compound, system, theory, remark, result
periodic stack of TiO2 and SnO2 (100) layers sharing one rutile lattice, "2 then 2 cation planes per repeat, zero-stress cell, Pc (No. 7)", r2SCAN+rVV10, not checked against measurements, average Ti–ligand bond length 1.955 Å; shortest bond distance involving titanium 1.877 Å; ECoN(Ti) 5.6; largest Ti displacement magnitude u_max from ideal positions 0.15 Å; average Sn–ligand bond length 2.047 Å; shortest bond distance involving tin 2.033 Å
"anatase TiO2:Sc,Ta (1 Sc and 1 Ta at Ti sites, 16-formula-unit cell)", "energetically preferred among the configurations studied, mechanically free, space group No. 25 (Pmm2)", r2SCAN+rVV10, not checked against measurements, average Ti–ligand bond length 1.948 Å; shortest bond distance involving titanium 1.881 Å; ECoN(Ti) 5.9; largest Ti displacement magnitude u_max from ideal positions 0.10 Å; average Sc–ligand bond length 2.046 Å; shortest bond distance involving scandium 2.010 Å
Ga-doped anatase TiO2 with 1 Ga on the Ti sublattice and 1 Li at interstitial sites per 16 f.u., "lowest in energy of the arrangements tried, cell shape and volume relaxed, space group C2", r2SCAN+rVV10, not checked against measurements, average Ti–ligand bond length 1.947 Å; shortest bond distance involving titanium 1.865 Å; ECoN(Ti) 6; largest Ti displacement magnitude u_max from ideal positions 0.07 Å; average Ga–ligand bond length 1.967 Å; shortest bond distance involving gallium 1.928 Å
"anatase TiO2:Mg,Ta (2 Mg and 4 Ta at Ti sites, 12-formula-unit cell)", "most stable configuration found, cell and ions fully relaxed, P-1 symmetry", r2SCAN+rVV10, not checked against measurements, average Ti–ligand bond length 1.952 Å; shortest bond distance involving titanium 1.883 Å; ECoN(Ti) 5.9; largest Ti displacement magnitude u_max from ideal positions 0.06 Å; average Ta–ligand bond length 1.970 Å; shortest bond distance involving tantalum 1.917 Å
rutile-phase TiO2 containing 2 In and 1 Mo in place of Ti atoms per 8 formula units, "lowest-energy atomic arrangement found, Imm2 after optimization at zero stress", r2SCAN+rVV10, not checked against measurements, average Ti–ligand bond length 1.926 Å; shortest bond distance involving titanium 1.810 Å; ECoN(Ti) 5.2; largest Ti displacement magnitude u_max from ideal positions 0.32 Å; average Mo–ligand bond length 1.825 Å; shortest bond distance involving molybdenum 1.761 Å
rutile-type TiO2, "(001) epitaxial film at a biaxial misfit strain of 0%, P42/mnm phase", r2SCAN+rVV10, not checked against measurements, average Ti–ligand bond length 1.954 Å; shortest bond distance involving titanium 1.945 Å; ECoN(Ti) 6; largest Ti displacement magnitude u_max from ideal positions 0.00 Å; largest O displacement magnitude u_max from ideal positions 0.00 Å
"anatase TiO2:Y,Ta (1 Y and 1 Ta at Ti sites, 8-formula-unit cell)", "lowest in energy of the arrangements tried, cell shape and volume relaxed, space group P1", r2SCAN+rVV10, not checked against measurements, average Ti–ligand bond length 1.939 Å; ECoN(Ti) 5.7; average Y–ligand bond length 2.214 Å; ECoN(Y) 5.8; average Ta–ligand bond length 1.972 Å; ECoN(Ta) 5.9
α-PbO2 phase of TiO2 with 2 Sc substituting for Ti and 2 F for O per 8-formula-unit cell, "most stable configuration found, cell and ions fully relaxed, P-1 symmetry", r2SCAN+rVV10, not checked against measurements; the α-PbO2-type cell's phonons weren't tested, average Ti–ligand bond length 1.929 Å; ECoN(Ti) 5.4; average Sc–ligand bond length 2.092 Å; ECoN(Sc) 5.9
α-PbO2-structured TiO2 with 1 Ca replacing Ti and 1 vacant O site for every 16 formula units, "lowest in energy of the arrangements tried, cell shape and volume relaxed, space group P1", r2SCAN+rVV10, not checked against measurements; the α-PbO2-type cell is partly reconstructed; the α-PbO2-type cell's phonons weren't tested, average Ti–ligand bond length 1.932 Å; ECoN(Ti) 5.4; average Ca–ligand bond length 2.278 Å; ECoN(Ca) 5.2
periodic stack of TiO2 and SiO2 (100) layers sharing one rutile lattice, "1 and 1 cation planes in turn, stress-free, space group Cmmm", r2SCAN+rVV10, not checked against measurements, average Ti–ligand bond length 1.933 Å; shortest bond distance involving titanium 1.911 Å; ECoN(Ti) 5.9; largest Ti displacement magnitude u_max from ideal positions 0.00 Å; average Si–ligand bond length 1.802 Å; shortest bond distance involving silicon 1.795 Å
rutile TiO2 with 1 Ti replaced by Mg and 2 interstitial hydrogen in a supercell of 16 formula units, "most stable configuration found, cell and ions fully relaxed, P-1 symmetry", r2SCAN+rVV10, not checked against measurements; the rutile cell can't hold a distortion that may lower it, average Ti–ligand bond length 1.949 Å; shortest bond distance involving titanium 1.819 Å; ECoN(Ti) 5.8; largest Ti displacement magnitude u_max from ideal positions 0.18 Å; average Mg–ligand bond length 2.043 Å; shortest bond distance involving magnesium 2.030 Å
periodic stack of TiO2 and GeO2 (100) layers sharing one rutile lattice, "P2/m symmetry, alternating blocks of 1 and 3 cation planes, mechanically free", r2SCAN+rVV10, not checked against measurements, average Ti–ligand bond length 1.941 Å; shortest bond distance involving titanium 1.925 Å; ECoN(Ti) 6; largest Ti displacement magnitude u_max from ideal positions 0.00 Å; average Ge–ligand bond length 1.892 Å; shortest bond distance involving germanium 1.883 Å